DFT results

TiN(111) with a complete NH monolayer at the would-be N positions, N atom (in C4H13N2Si; bonded to 2 C and Si; accepting an H bond from N; one of 2 alike) of the adsorbed product of the step N-H* + SiH(NMe2)3 → N-SiH(NMe2)2* + HNMe2, areal coverage of 1.08 per square nanometer by RPBE ΔSCF on r²SCAN+rVV10 geometries (remark: its lab check passed, but had no case like this; an idealized termination; the product may have lower forms; the hole is probably overscreened in this small cell) -> N 1s core-level binding energy (CLBE, Fermi-level reference, aligned to one measured peak) 399.45 eV, N 1s chemical shift referenced to the substrate's own N 1s line 2.23 eV
bare GaN (10-10) substrate, surface N atom (bonded to 3 Ga, and to Al of the adsorbate; 0.1 Å above the adsorbate-free surface's top heavy atom) beside intact adsorbed AlEt3, areal coverage of 1.01 per square nanometer by r²SCAN ΔSCF on r²SCAN+rVV10 geometries (remark: its lab check passed, but had no case like this; at best metastable, as a reacted form is lower) -> binding energy Eb of the nitrogen 1s level with respect to the vacuum level of the surface without adsorbates (calibrated to one measured line) 402.03 eV, N 1s chemical shift referenced to the substrate's own N 1s line 0.24 eV, N 1s BE shift from the substrate line (initial-state part only) 0.07 eV, N 1s final-state shift vs. the substrate line 0.17 eV